Computed values

## Hf3Te4 (space group P63/m)
r2SCAN+rVV10 results
ΔH_f: -0.87 eV atom⁻¹

## Ac2IrTe (space group R-3m, #166)
r2SCAN+rVV10 results
average volume per atom: 33.1 Å³ per atom

## K3CuZn2F9 (space group C2/m, #12)
r²SCAN results
conduction-band effective mass along b: 4.1 m_e
electron mass 18° off the [101] direction: 6.2 m_e

## Hf3Pd4In (space group P4/mmm, #123)
r²SCAN results
ρ × λ (worst axis): 14.3 ×10⁻¹⁶ Ω m²

## MgHf4Pd15 (space group P4/mmm, #123)
r²SCAN results
average volume per atom: 15.7 Å³ per atom

## Sc8O2N (space group P-3m1, #164)
r²SCAN results
C11: 144 GPa
C12: 85.9 GPa
C13: 44.5 GPa
C33: 98.0 GPa
C44: 48.1 GPa
C14: -5.5 GPa

## KYbFeO3 (space group Cmcm, #63)
r2SCAN+U shifted to the HSE06 gap results
refractive index n along [100] at λ = 589 nm: 2.05
index of refraction for b-polarized light (589 nm): 1.79
refractive index along the c axis at 589 nm: 2.00

## LaNb7O19 (space group P321, #150)
r²SCAN results
density-of-states mass of conduction electrons: 5.7 m_e
N_C (300 K): 3.4e+20 cm⁻³
energy separation to the next conduction band: 0.17 eV
hole effective mass m_h*: 2.8 m_e
m*_DOS,h: 4.3 m_e
effective density of states in the valence band at room temperature: 2.2e+20 cm⁻³